DFT-PBEsol run on MnCr3Ga4 (P4/mmm, tetragonal) finished: net moment = 1.19 μB per atom
DFT-HSE06 run on Au5Al (P4/mmm), +0.8% biaxial strain in the (001) plane (remark: doubtful: it relaxed to a cell whose proportions differ from the given one's by over 8%) finished: volume = 17.1 Å³ per atom
MGGAC run on wurtz-stannite copper zinc silicon sulfide, +1.5% uniaxial strain along [001] finished: calculated band gap = 2.12 eV [measured: unstrained Cu2ZnSiS4 (orthorhombic, wurtzite-derived, Pmn21): band gap = 3.04 eV]
r2SCAN+D3(BJ) run on C5H5Br2N (Pca21), at 1.5 GPa finished: longest distance from N to its first shell of neighbours = 1.058 Å, change in volume = -8.283 %
DFT-HSE06 run on CaVCrB6 (Imm2), -1.6% biaxial strain in the (001) plane finished: calculated band gap = 0.00 eV
MACE-MPA-0 (machine-learned potential) run on Ga2AlN3 (Cm, monoclinic), Cm order with 44% unlike pairs finished: volume = 11.4 Å³ per atom
vdW-DF-cx run on α-nitrogen (N), started as Pa-3 finished: volume = 20.9 Å³ per atom
DFT-PBEsol run on MgCd5ZnTe7 (R3m, rhombohedral), +1% uniaxial strain along [11-20] finished: hole mass (harmonic mean over directions) = 0.196 m_e, energy relative to the unstrained cell = 0.368 meV/atom, uniaxial stress, positive in tension = 0.400 GPa
r2SCAN+SOC run on MnGa2 (P4/mmm, tetragonal) finished: density of states within about 0.2 eV of the Fermi level = 0.395 states/eV per atom, largest spin moment on one atom = 2.477 μB, largest orbital moment on one atom, in size = 0.002 μB
r2SCAN+D3(BJ)-ATM run on In2Ga2NSb3 (R-3m, rhombohedral) finished: energy of formation = 0.20 eV per atom
HSE06+D3 run on C10H12N2O8Te2 (P-1, triclinic) finished: calculated band gap = 4.26 eV
DFT-r2SCAN run on Zn3SSe2 (P3m1, trigonal) finished: volume = 21.7 Å³ per atom
HSE06+D3(BJ) run on C9H9ClO3 (P21, monoclinic), at 0.5 GPa finished: calculated smallest direct gap = 4.286 eV, hole mass (harmonic mean over directions) = 2.360 m_e
DFT-PBEsol run on Ti3GeO (Pm-3m, cubic) finished: lowest optical phonon at the zone centre (negative if imaginary) = 119.9 cm⁻¹
DFT (LDA) run on Pt2PbSi2 (P63/mmc, hexagonal) (remark: doubtful: it includes the strain energy of another functional's geometry) finished: energy of formation = -0.46 eV per atom
rVV10 run on LuFe2CoC (P4/mmm, tetragonal) (remark: doubtful: the result may owe much to the strain of another method's geometry) finished: net moment = 0.40 μB per atom
PET-OMat-S (machine-learned potential) run on LiHfIrSn (F-43m, cubic) finished: energy of formation = -0.75 eV per atom
r2SCAN+rVV10 run on TiNb2MoS8 (Imm2, orthorhombic), at 1.5 GPa finished: calculated band gap = 0.00 eV
PET-OMat-S (machine-learned potential) run on Pd9Ni2Au (P4/mmm, tetragonal) finished: bulk modulus = 158 GPa
DFT (LDA) run on Ba4IrSe6 (R-3c, rhombohedral) finished: calculated band gap = 0.00 eV
PET-OMat-S (machine-learned potential) run on VZnHgGa (Amm2, orthorhombic) finished: energy relative to the Pmmm order = 5.787 meV/atom
DFT-r2SCAN run on Ti8Ge (I4/mmm, tetragonal) finished: volume = 16.8 Å³ per atom
rVV10 run on CFN (Pmmn, orthorhombic) finished: mean electron mass = 0.73 electron masses
DFT-HSE06 run on Mn2Pd3Ge (P-3m1, trigonal), at 6 GPa finished: volume = 14.6 Å³ per atom